SevenNet-0+D3(BJ) (machine-learned potential) predicts that Sr2ScSbO6 [R-3] has an isotropic shear modulus μ (Hill approximation) of 26.61 GPa, a Hill-averaged Young's modulus of 75.32 GPa, an elastic stiffness c11 of 229.2 GPa, an elastic stiffness c12 of 141.9 GPa, an elastic stiffness c13 of 89.21 GPa and an elastic stiffness c33 of 237.7 GPa.

PET-OMAD-S (machine-learned potential) gives Al6N4PAs [P3m1] an isotropic shear modulus μ (Hill approximation) of 37.83 GPa, a Hill-averaged Young's modulus of 102.8 GPa, an elastic stiffness c11 of 161.8 GPa, an elastic stiffness c12 of 70.92 GPa, an elastic stiffness c13 of 109.5 GPa and an elastic stiffness c33 of 234.7 GPa.

PET-MAD-S 1.6 (machine-learned potential) gives BeMgGeTe4 [I-4] an isotropic shear modulus μ (Hill approximation) of 17.87 GPa, a Hill-averaged Young's modulus of 45.18 GPa, an elastic stiffness c11 of 45.12 GPa, an elastic stiffness c12 of 21.24 GPa, an elastic stiffness c13 of 26.79 GPa and an elastic stiffness c33 of 49.14 GPa.

GFN1-xTB (tight binding) gives TaW7 [P4/mmm] an isotropic shear modulus μ (Hill approximation) of 156.1 GPa, a Hill-averaged Young's modulus of 403.1 GPa, an elastic stiffness c11 of 562.8 GPa, an elastic stiffness c12 of 151.4 GPa, an elastic stiffness c13 of 251.8 GPa and an elastic stiffness c33 of 462.2 GPa.

DFT-PBEsol predicts that Ag2HgSiTe4 [I-42m] has an isotropic shear modulus μ (Hill approximation) of 14.82 GPa, a Hill-averaged Young's modulus of 40.34 GPa, an elastic stiffness c11 of 61.06 GPa, an elastic stiffness c12 of 41.23 GPa, an elastic stiffness c13 of 43.14 GPa and an elastic stiffness c33 of 58.79 GPa.

PET-OMat-S (machine-learned potential) gives La6CuAuGa4 [I4/mmm] an isotropic shear modulus μ (Hill approximation) of 22.34 GPa, a Hill-averaged Young's modulus of 58.74 GPa, a highest zone-center phonon frequency of the computed cell of 159.3 cm⁻¹, a La3AuGa2–La3CuGa2 mixing energy (P4/mmm endmembers as reference) of 1.699 meV/atom, a Poisson's ratio from the Hill-averaged bulk and shear moduli of 0.314 and a longitudinal sound speed in the polycrystalline material of 3.396 km s⁻¹.

MACE-MPA-0 (machine-learned potential) predicts that Au2InSn3 [P-4m2] has an isotropic shear modulus μ (Hill approximation) of 15.55 GPa, a Hill-averaged Young's modulus of 43.22 GPa, an elastic stiffness c11 of 85.29 GPa, an elastic stiffness c12 of 59.76 GPa, an elastic stiffness c13 of 50.58 GPa and an elastic stiffness c33 of 93.42 GPa.

MACE-MPA-0 (machine-learned potential) gives CaCu2O3 [Cmmm] an isotropic shear modulus μ (Hill approximation) of 45.68 GPa, a Hill-averaged Young's modulus of 119.2 GPa, a Poisson's ratio from the Hill-averaged bulk and shear moduli of 0.305, a longitudinal sound speed in the polycrystalline material of 5.774 km s⁻¹, a shear sound speed (polycrystalline) of 3.060 km s⁻¹ and a θD from the mean sound velocity of 442.2 K.

PET-OMat-S (machine-learned potential) gives Hf2Pd3Ag [P4mm] an isotropic shear modulus μ (Hill approximation) of 47.74 GPa, a Hill-averaged Young's modulus of 128.8 GPa, an elastic stiffness c11 of 176.2 GPa, an elastic stiffness c12 of 148.2 GPa, an elastic stiffness c13 of 101.5 GPa and an elastic stiffness c33 of 228.1 GPa.

PET-OMat-S (machine-learned potential) gives CaSrGe [F-43m] an isotropic shear modulus μ (Hill approximation) of 18.76 GPa, a Hill-averaged Young's modulus of 46.88 GPa, an elastic stiffness c11 of 70.43 GPa, an elastic stiffness c12 of 11.65 GPa, an elastic stiffness c44 of 13.77 GPa and a Poisson's ratio from the Hill-averaged bulk and shear moduli of 0.250.

SevenNet-l3i5 (machine-learned potential) predicts that Ru2RhNi [P2/m] has an isotropic shear modulus μ (Hill approximation) of 75.83 GPa, a Hill-averaged Young's modulus of 206.7 GPa, a Poisson's ratio from the Hill-averaged bulk and shear moduli of 0.363, a longitudinal sound speed in the polycrystalline material of 5.598 km s⁻¹, a shear sound speed (polycrystalline) of 2.595 km s⁻¹ and a θD from the mean sound velocity of 366.3 K.

MACE-MPA-0 (machine-learned potential) gives Hg2GeTe4 [I-42m] an isotropic shear modulus μ (Hill approximation) of 11.00 GPa, a Hill-averaged Young's modulus of 26.88 GPa, an elastic stiffness c11 of 25.66 GPa, an elastic stiffness c12 of 8.13 GPa, an elastic stiffness c13 of 13.09 GPa and an elastic stiffness c33 of 26.20 GPa.